Computed values

| Crystal | Symmetry | System | Method | Remark | Result | measured |
|---|---|---|---|---|---|---|
| WC-type NbN | P-6m2 | - | PBE+rVV10L | - | N(E) within ~0.2 eV of EF 0.112 states/eV per atom | - |
| calcite-type InBO₃ | - | - | r²SCAN | - | ΔEf -2.31 eV per atom | - |
| orthorhombic Ga1 In2 N4 Sc1 | Cmmm, orthorhombic | uniaxial strain ∥ [001]: +2.25% | DFT-LDA | - | calculated band gap 0.35 eV | - |
| monoclinic Nb1 O5 V1 | Cm, monoclinic | (001) biaxial strain, ε = -1.2% | GGA-PBEsol | - | calculated band gap 1.68 eV | - |
| Bi4 Cu1 Sn1 Te8 | - | nanosheet | r²SCAN | doubtful | vacuum work function 5.45 eV | - |
| orthorhombic Mo1 O9 W2 | Cmmm, orthorhombic | - | GGA-PBE | - | longest W–X distance (X = first-shell neighbor) 1.917 Å | - |
| Sc2 Te3 | - | nanosheet | GGA-PBEsol | - | EA 4.83 eV | - |
| tetragonal Co2 Hf1 Si2 | I4/mmm, tetragonal | (001) biaxial strain, ε = -1.2% | GGA-PBEsol | - | N(E) within ~0.2 eV of EF 0.450 states/eV per atom; average in-plane stress (tensile positive) -4.700 GPa | - |
| hexagonal Co2 Cs1 F9 Rb2 | P6₃/mmc, hexagonal | - | r²SCAN | - | magnetic moment per atom 0.57 μB/atom | - |
| monoclinic ordered Ge₀.₅Si₀.₅O₂ | P2₁, monoclinic | - | GGA-PBEsol | - | cell volume per atom 14.8 A^3/atom | - |
| PtIr3Sn4 | R3 | - | PET-OMat-S (machine-learned potential) | - | K0 141 GPa | - |
| monoclinic Ge2 Hf1 O8 Si1 | Pm, monoclinic | (001) biaxial strain, ε = +0.8% | r2SCAN+rVV10 | - | calculated band gap 2.47 eV | - |
| monoclinic Cd5 S1 Se5 Zn1 | Pm, monoclinic | uniaxial strain ∥ [010]: +1.2% | GGA-PBE | - | a-axis lattice constant 7.407 Å; b 4.333 Å; lattice parameter c 10.53 Å; mass density 5.183 g/cm3; average nearest-neighbor distance 2.596 Å; smallest first-neighbour distance of zinc 2.486 Å | - |
| cubic Cu1 Ni1 Pt1 | F4̄3m, cubic | - | r²SCAN | - | cell volume per atom 14.7 A^3/atom | - |
| orthorhombic Fe7 Ni1 Pt8 | Cmmm, orthorhombic | (001) biaxial strain, ε = -3% | MACE-MPA-0 (machine-learned potential) | - | cell volume per atom 13.6 A^3/atom | - |
| monoclinic Ge3 Si5 Ta2 W2 | Pm, monoclinic | - | BLYP | - | N(E) within ~0.4 eV of EF 0.263 states/eV per atom | - |
| tetragonal C2 Ca1 Hf1 Ni2 | P4̄m2, tetragonal | (001) biaxial strain, ε = -1% | r²SCAN | - | N(E) within ~0.2 eV of EF 0.397 states/eV per atom | - |
| cubic Br3 Ge1 Rb1 | Pm3̄m, cubic | cell parameters taken from RbSnBr₃ | GGA-PBEsol | - | calculated band gap 1.02 eV | unstrained Br3 Ge1 Rb1 (perovskite): band gap 2.74 eV |
| tetragonal Cd1 In2 O4 | I4/mmm, tetragonal | 4 GPa | GGA-PBEsol | - | a-axis lattice constant 4.037 Å; lattice parameter c 10.89 Å; mass density 7.600 g/cm3; average nearest-neighbor distance 2.157 Å; average In-site bond length (4 nearest neighbors) 2.260 Å | Cd1 In2 O4 (spinel, Fd-3m) at ambient pressure: density 6.92 g/cm³ (powder) |
| monoclinic Cd1 P1 Te3 | C2/m, monoclinic | - | PET-OMAD-S+D3(BJ) (machine-learned potential) | without LO-TO splitting | highest Γ-point phonon frequency 398 cm⁻¹ | - |
| tetragonal ordered Mg₀.₅Cd₀.₅Te | P4̄m2, tetragonal | uniaxial strain ∥ [001]: +2.4% | PBE0@PBE | - | calculated minimum direct energy gap 2.897 eV | - |
| rhombohedral O6 Te1 Zn3 | R3, rhombohedral | - | GGA-PBE | - | average electron effective mass 0.22 m0 | - |
| half-Heusler TaFeSb | - | - | PET-OMat-S (machine-learned potential) | - | K0 175 GPa | - |
| monoclinic Br4 Pb1 Sn1 | P2/m, monoclinic | - | rVV10 | - | average electron effective mass 0.37 m0 | - |